DFT results

Q: What does harmonic transition-state theory on rev-vdW-DF2 give for the reaction HI* + Cl* → HCl* + I* on Mo(110) precovered with 8.9 Cl per nm² (1.12 nm² cell) (remark: this method missed its lab check on clean surfaces' barriers; the layer rearranges into a higher form than its reference, and a lower one may exist)?
A: The log10 of the backward rate constant in s⁻¹ (300 °C, per site at unit coverages) is 3.9.

Q: What does harmonic transition-state theory on r²SCAN+rVV10//rev-vdW-DF2 give for SiH3(ads) → SiH2(ads) + H(ads) on the Ru(0001) surface (remark: the same calculation in rev-vdW-DF2 missed its lab check on barriers)?
A: The log10 of the backward rate constant in s⁻¹ (300 °C, per site at unit coverages) is 12.0.

Task: estimate the harmonic transition-state theory on optB88-vdW//rev-vdW-DF2 result for the reaction Si3H8* → SiH3SiH2SiH2* + H* on Si-terminated hexagonal MoSi2(10-11) (remark: the same calculation in rev-vdW-DF2 missed its lab check on barriers; a bond is so stretched that an adsorbate may be little more than its pieces; the saddle has no imaginary mode on a rigid slab; the saddle is mainly another motion than the bond's breaking).
Answer: log10 of the backward rate constant in s⁻¹ (300 °C, per site at unit coverages) 2.4